Computed values

At the r2SCAN+rVV10 level, Cs6K3AlSb4 in P63/mmc shows a m* of holes parallel to the (001) plane of 1.8 mₑ and a c-axis hole effective mass of 1.3 mₑ.
At the r2SCAN+U level, KAc2UO6 in Pnnm shows a Bader volume averaged over K sites of 20.9 Å^3, a Bader volume averaged over Ac sites of 23.9 Å^3, a Bader volume averaged over U sites of 15.8 Å^3 and a Bader volume averaged over O sites of 17.5 Å^3.
According to HSE06, monoclinic Th(NO<sub>3</sub>)<sub>2</sub>(OH)<sub>2</sub>·2H<sub>2</sub>O in C2/c has a theoretical band gap E<sub>g</sub> of 5.54 eV.
According to r2SCAN+rVV10, triclinic F<sub>2</sub>O<sub>3</sub>Se<sub>2</sub> in P-1 has a conduction-band density-of-states effective mass of 8.2 mₑ, an effective conduction band density of states (300 K) of 5.9e+20 cm^-3, a gap to the next-higher conduction band of 0.00 eV, an effective mass (holes) of 4.7 mₑ, a density-of-states mass m<sub>d</sub>* for holes of 7.1 mₑ and a N<sub>v</sub> at 300 K of 4.8e+20 cm^-3.
At the r2SCAN level, orthorhombic IrPtSi<sub>2</sub> in Pmc2<sub>1</sub> shows an electron occupation of the 5d subshell per iridium atom of 8.1, a mean energy of the filled iridium 5d states measured from the Fermi level of -3.84 eV, an electron occupation of the 5d subshell per platinum atom of 8.9, a mean energy of the filled platinum 5d states measured from the Fermi level of -4.77 eV, an electron occupation of the 3p subshell per silicon atom of 2.7 and a mean energy of the filled silicon 3p states measured from the Fermi level of -4.93 eV.
At the r2SCAN+U level, CuZrF6 in I4/mmm shows a distance to the convex hull of 43 meV atom⁻¹ and a mass density of 3.43 g cm⁻³.
According to r2SCAN, monoclinic Ba<sub>2</sub>O<sub>6</sub>SrU in P2<sub>1</sub>/c has a mean Bader charge on barium atoms of 1.58 e, a mean Bader charge on strontium atoms of 1.60 e, a mean Bader charge on uranium atoms of 2.93 e and a mean Bader charge on oxygen atoms of -1.28 e.
According to r2SCAN, rhombohedral Ni<sub>3</sub>SSe<sub>3</sub>V in R3m has a Ni atomic magnetic moment μ(Ni) of 0.73 μ_B, a V atomic magnetic moment μ(V) of 0.05 μ_B, a Se atomic magnetic moment μ(Se) of 0.09 μ_B and a S atomic magnetic moment μ(S) of 0.08 μ_B.
According to r2SCAN, trigonal Al<sub>2</sub>Au<sub>2</sub>MgSc in P-3m1 has a cell volume per atom of 17.8 A^3/atom.
At the r2SCAN+rVV10 level, C18H20N4O6 in P-1 shows a distance to the convex hull of 176 meV atom⁻¹, an E<sub>coh</sub> of 4.94 eV/atom and a mass density of 1.53 g cm⁻³.
According to r2SCAN+rVV10, monoclinic Cs<sub>2</sub>Pm<sub>2</sub>PuS<sub>6</sub> in C2/m has a conduction-band density-of-states effective mass of 16 mₑ, an effective conduction band density of states (300 K) of 1.6e+21 cm^-3, a spacing of the two lowest conduction bands in the spin channel of the CBM of 0.18 eV, an effective mass (holes) of 2.5 mₑ, a density-of-states mass m<sub>d</sub>* for holes of 2.6 mₑ and a N<sub>v</sub> at 300 K of 1e+20 cm^-3.
At the r2SCAN level, orthorhombic Ca<sub>2</sub>Mg<sub>3</sub>Pd<sub>4</sub> in Cmce shows an unscreened Drude plasma energy of 3.34 eV, a minimum principal-axis bare plasma energy ħω_p,min of 3.15 eV, a lowest-energy plasmon of 8.44 eV, a negative of the ratio of the real to the imaginary part of the permittivity at 633 nm of 0.89, a solar absorptivity of the opaque material of 31 % and a T<sub>lum</sub> (film thickness 10 nm) of 40 %.
At the r2SCAN+U level, FePaSi2O8 in I-4m2 shows a CBM effective mass of 25.00 mₑ.
According to r2SCAN, rhombohedral AgB<sub>3</sub>F<sub>12</sub> in R3c has a mean local plus induced spin moment per Ag atom of 2 μ_B.
According to r2SCAN+rVV10, triclinic ordered ReTe<sub>1.5</sub>Se<sub>0.5</sub> in P-1 has a theoretical min. direct gap of 0.94 eV and a theoretical band gap including spin-orbit coupling of 0.51 eV.
At the r2SCAN level, tetragonal Au<sub>4</sub>Sn<sub>3</sub>Sr<sub>2</sub>Zn in P-4m2 shows a volume-specific absorption cross-section σ<sub>abs</sub>/V of a small sphere in H₂O (400–700 nm) of 22 μm²/μm³ and a volume-specific absorption cross-section σ<sub>abs</sub>/V of a small sphere in H₂O (700–1350 nm) of 6.0 μm²/μm³.